DFT results

Task: estimate the HSE06 result for La on Hf's site next to Mg on Hf's site in HfZrO4 in Pc (polar orthorhombic phase, Hf and Zr in alternate (001) planes, charge 0, spin 1/2, about C1 symmetry, nucleus: O with 2 Hf at 2.08 to 2.14 Å, 1 O at 2.15 Å and 1 Zr at 2.22 Å, 2.15 Å from the atom with the most spin) (remark: a lower, rearranged state exists).
Answer: ¹⁷O principal hyperfine coupling constant (smallest in magnitude) -2.89 MHz, ¹⁷O principal hyperfine coupling constant (middle by magnitude) -3.42 MHz, ¹⁷O A-tensor eigenvalue of largest magnitude -182 MHz and A_iso^core(¹⁷O) 51.1 MHz

Q: What does harmonic transition-state theory on rev-vdW-DF2 give for the elementary step HCOOH* → HCOO* + H* on I-covered Mo(321) with 5.4 preadsorbed I atoms per nm² (slab cell with a surface area of 1.11 nm²) (remark: this method missed its lab check on clean surfaces' barriers; any barrier to entering the layer is left out)?
A: The decadic logarithm of the reactive sticking coefficient at 300 °C in the absence of blocking by the layer is -1.6.

Q: What does RPBE ΔSCF on r2SCAN+rVV10 geometries give for a surface Cu atom (bonded to 9 Cu, and to Mo of the adsorbate; 0.1 Å below the adsorbate-free surface's top heavy atom; Cu-Cu 2.42 to 2.58 Å, Cu-adsorbate Mo 2.39 Å) beside the adsorbed product of the step MoO2Cl2 → MoOCl2* + O* on Cu(111) (clean surface) (coverage 1.14 × 10¹⁴ cm⁻²) (remark: its lab check passed, but had no case like this; not fully relaxed in its magnetic state; the product may have lower forms)?
A: The BE(Cu 2p3/2) relative to the Fermi edge with single-line experimental calibration is 933.00 eV and the Cu 2p3/2 relative binding energy (substrate line set to zero) is 0.19 eV.

Task: estimate the DD-r2SCAN result for a pair made of a Ta-on-Hf substitution and a Sn-on-Hf substitution in monoclinic hafnia (net magnetization 0 μB (q = +1), 1 μB (q = 0), metastable geometry for q = 0) (remark: one charge is never the lowest (negative U); such values missed their lab check).
Answer: vertical emission energy for radiative electron capture at charge state +1 0.64 eV and optical ionization energy (vertical) for electron detrapping from charge 0 2.50 eV

Task: estimate the PBEsol result for polar orthorhombic (Pca21) Hf0.5Zr0.5O2 with Tb on 6.25% of the cation sites and compensating vacancies on 1.56% of the O sites (stress-free, one Hf15Zr15Tb2O63 SQS, monodomain, 1 = long axis, 3 = polarization direction with fluorite as the nonpolar reference) (remark: not checked against measurements).
Answer: piezoelectric coefficient d33 -2.4 pm/V, piezoelectric coefficient d31 -1.7 pm/V, piezoelectric coefficient d32 -2.7 pm/V, piezoelectric coefficient d15 -2.5 pm/V, piezoelectric coefficient d24 8.6 pm/V and d33,f (clamped film, along c) -3.83 pm/V

Q: What does r2SCAN on HSE06 geometries give for C on O's site next to Y on Al's site in alpha-Al2O3 in R-3c (charge +3, spin 1/2, about C1 symmetry, nucleus: O with 3 Al at 1.81 to 1.92 Å and 1 Y at 2.48 Å, 2.6 Å from the atom with the most spin) (remark: in a test radical the isotropic part was over 25% off the all-electron value)?
A: The isotropic hyperfine parameter a for ¹⁷O is -9.78 MHz and the ¹⁷O dipolar hyperfine coupling T (A∥ = a_iso + 2T) is -3.99 MHz.

Q: What does r2SCAN give for Zr_i in amorphous Ta40W35Si25 (atom relaxed after insertion at the largest voids, unweighted mean over sites) (remark: not checked against measurements; a learned potential made the glass; the glass settled further at some sites)?
A: The solution energy relative to bulk Zr is 1.36 eV.

Task: estimate the harmonic transition-state theory on rev-vdW-DF2 result for the reaction Ni(CH2CHCH2)(Cp)* → Ni(CH2CHCH2)* + (Cp)* on Ni-terminated δ-Ni2Si(100) (axes b < a < c) precovered with 7.6 H per nm² (slab cell with a surface area of 1.05 nm²) (remark: this method missed its lab check on clean surfaces' barriers; the layer rearranges into a higher form than its reference, and a lower one may exist; may be too fast, as any rise to the separated fragments isn't counted).
Answer: decadic logarithm of the reactive sticking coefficient at 300 °C in the absence of blocking by the layer 0.0

Task: estimate the PBEsol on HSE06 geometries result for a pair made of an interstitial F atom and a Mn-on-Ga substitution in wurtzite gallium(III) nitride (charge +2, spin 1/2, about Cs symmetry, nucleus: Ga with 4 N at 1.93 to 2.04 Å, 3.24 Å from the atom with the most spin, mean of 2 alike) (remark: may be spin-contaminated; the isotropic part lacks core polarization).
Answer: A_iso(⁶⁹Ga) 42.8 MHz and ⁶⁹Ga anisotropic hyperfine parameter b (A∥ = a + 2b) 2.75 MHz

Q: What does r2SCAN+rVV10 give for the reaction F(g) → F(surface) on F-adsorbed Rh(100) (θ = 0.9 F/nm², initially adsorbate-free surface) (1.15 nm² slab cell) (remark: this method missed its lab check; its electronic state is in doubt)?
A: The mean energy change of the reaction on going from zero to this coverage is -3.99 eV.

Q: What does RPBE//rev-vdW-DF2 give for the reaction Ni(dmap)2* → Ni(dmap)* + dmap* on Ni/Si-terminated NiSi(111) precovered with 2.6 N(CH3)2 per nm² (1.54 nm² cell, dmap: 1-dimethylamino-2-propoxide) (remark: the layer rearranges into a higher form than its reference, and a lower one may exist; any barrier to entering the layer is left out)?
A: The transition-state energy relative to the gas-phase reactant is 0.58 eV.

Q: What does LAK on r2SCAN geometries give for an O atom (bonded to 1 In, 1 Ga and 1 Zn; 3.51 Å from the defect) at an O vacancy (charge +2; the missing O was bonded to 2 Ga and 1 Zn; nearest metals Ga at 2.0 Å, Ga at 2.3 Å, Ga at 2.6 Å, Zn at 2.7 Å and In at 3.4 Å) in amorphous In-Ga-Zn-O (In:Ga:Zn = 1:4:1) (remark: such values missed their lab check; a learned potential made the glass; includes a lasting rearrangement of the glass)?
A: The ¹⁷O C_Q is -3.23 MHz.

Task: estimate the r2SCAN+rVV10 result for an O atom (in C4H13MoN2O; bonded to H and Mo; accepting 2 H bonds from O) of the adsorbed product of the step O-Mo(NMe2)3* + H2O → O-Mo(NMe2)2(OH)* + HNMe2 (earlier: Mo(NMe2)4 binds at O-H and loses NMe2 as HNMe2) on α-cristobalite SiO2(101) with 4.9 Q³ silanols/nm² (coverage 0.61 × 10¹⁴ cm⁻²) (remark: not fully relaxed in its magnetic state; the product may have lower forms).
Answer: interatomic distance between bonded O and H atoms 0.96 Å, interatomic distance between bonded O and Mo atoms 2.00 Å, closest H···acceptor contact distance in hydrogen bonds received from O–H groups 1.64 Å and height z (z = 0 at the top heavy atom of the adsorbate-free surface) 1.5 Å

Task: estimate the rev-vdW-DF2 result for MoI4* → MoI3* + I* on Si-terminated tetragonal MoSi2(112) with 16.9 preadsorbed Si atoms/nm² (slab cell with a surface area of 1.24 nm²) (remark: this method missed its lab check on clean surfaces' barriers; the layer has a lower arrangement that the search missed; the surface itself rearranges; counts from the reactant's rearranged layer).
Answer: transition-state energy relative to the gas-phase reactant -3.26 eV

Q: What does PBE0-D3(BJ)/SMD//B3LYP-D4 give for the cleavage by aqueous H3PO4 of the Ge–N bond in a GeF3-NHGe(OH)3 cluster modeling the oxidized surface of germanium nitride (with 3 extra explicit water molecules and 1 M etchant, via an associative route) (remark: this method missed its lab check; no saddle was found, so a constrained structure stands in for it)?
A: The G_rel of the Ge–O bond-forming, H-transfer transition state TS1 (25 °C, zero at separated reactants) is 18.4 kJ/mol.

Task: estimate the HSE06 result for an Au-on-In substitution in bixbyite indium(III) oxide in Ia-3 (charge +1, spin 1/2, on the In site with 6 O at a mean 2.18 Å, about Ci symmetry, nucleus: In with 6 O at 2.12 to 2.27 Å, 3.38 Å from the atom with the most spin, mean of 2 alike) (remark: this charge is never the stable one).
Answer: N↑ − N↓ in the atom's Voronoi cell -0.001 electrons, s contribution to the site's PAW-sphere spin magnetisation -0.002 electrons and p-projected spin magnetization within the atom's PAW sphere -0.001 electrons

Q: What does r2SCAN+rVV10 give for the reaction O-H* + InMe3 → O-InMe2* + CH4 (first ligand exchange) on TiN(111), with a full layer of O in the places of the next N, and H on one O in three (in-plane supercell area 0.93 nm²)?
A: The net charge of the reacting H atom from Bader analysis of the transition state is 0.49 e, the net charge of the reacting In atom from Bader analysis of the transition state is 1.41 e and the net charge of the reacting C atom from Bader analysis of the transition state is -0.45 e.

Task: estimate the HISS result for an O vacancy with added H near the interface of amorphous ZrO2 on amorphous Al2O3 (5.2 Å into the amorphous Al2O3 from interface 1) (remark: one site in one model; a metastable level in HSE06; includes a wider rearrangement of the stack; the same calculation in HSE06 missed its lab check).
Answer: +1/0 CTL referenced to the VBM of amorphous ZrO2 5.31 eV

Q: What does HSE06 on r2SCAN geometries give for an O atom (bonded to 2 In and 2 Zn; 3.02 Å from the defect) at an O vacancy (charge +2; the missing O was bonded to 3 In; nearest metals In at 2.0 Å, In at 2.3 Å, Zn at 3.3 Å, In at 3.3 Å and In at 3.6 Å) in amorphous indium-zinc oxide (2:1 In:Zn) (remark: such values missed their lab check; a learned potential made the glass; the structure isn't a minimum in HSE06; includes a lasting rearrangement of the glass)?
A: The ¹⁷O C_Q is -2.44 MHz.

Task: estimate the r2SCAN+rVV10 result for a single Pd adatom on bare TiC(100) (remark: this method missed its lab check on metal adatoms).
Answer: adatom adsorption energy E_ads (gas-phase atom as zero, negative if bound) -3.519 eV

Q: What does PBEsol ΔSCF on r2SCAN+rVV10 geometries give for a surface Si atom (bonded to 3 Si, and to O of the adsorbate; level with the adsorbate-free surface's top heavy atom) beside reacted CF3COOH (turned into C2H2F3O2 (with H from the slab, on Si)) on hydrogen-passivated Si(111) surface with one H per outermost Si atom (coverage 0.87 × 10¹⁴ cm⁻²) (remark: other products may be lower)?
A: The Si 2p3/2 binding energy (referenced to the vacuum level of the adsorbate-free surface, calibrated to one measured line) is 104.91 eV and the Si 2p3/2 relative binding energy (substrate line set to zero) is 0.79 eV.

Q: What does rev-vdW-DF2 give for the reaction Co(acac)2(g) → Co(s) + 3 C2H4(g) + 4 CO(g) + H2(g) (acac: acetylacetonate) (remark: this method missed its lab check, putting depositions too far uphill)?
A: The ΔEel for the reaction is 6.69 eV, the reaction Gibbs energy at 200 °C with all gaseous species at partial pressures of 1 bar is 0.77 eV, the reaction Gibbs energy at 300 °C with all gaseous species at partial pressures of 1 bar is -0.32 eV and the reaction Gibbs energy at 400 °C with all gaseous species at partial pressures of 1 bar is -1.39 eV.

Q: What does HSE06 on r2SCAN geometries give for an In atom (bonded to 6 O; 3.25 Å from the defect) at an O vacancy (charge +2; the missing O was bonded to 2 In and 2 Zn; nearest metals In at 2.1 Å, Zn at 2.4 Å, In at 2.6 Å, Zn at 2.8 Å and Zn at 2.8 Å) in amorphous In-Ga-Zn oxide (In:Ga:Zn = 5:1:3) (remark: such values missed their lab check, which had only other elements; a learned potential made the glass; includes a lasting rearrangement of the glass)?
A: The nuclear quadrupole interaction constant C_Q(¹¹⁵In) is -185 MHz.

Task: estimate the transition-state theory with Eckart tunneling on ωB97M-V//ωB97X-D3(BJ) result for Sn(N(CH3)2)4 + BH3 → SnH(N(CH3)2)3 + BH2N(CH3)2 (gas phase) (remark: not checked against measurements; in ωB97M-V at 300 °C it's limited by collisions, so only an upper bound; overstated, as the saddle lies below the reactants).
Answer: common logarithm of the limiting high-pressure reaction probability per collision at 100 °C 0.0, common logarithm of the limiting high-pressure reaction probability per collision at 200 °C 0.0, common logarithm of the limiting high-pressure reaction probability per collision at 300 °C 0.0 and common logarithm of the limiting high-pressure reaction probability per collision at 400 °C 0.0